Calculated properties

Compound & Space group & Functional & net spin moment [Bohr magnetons per atom] \\
\hline
intermetallic LiIn$_3$Bi & No. 107 & r2SCAN+rVV10 & 0.00 \\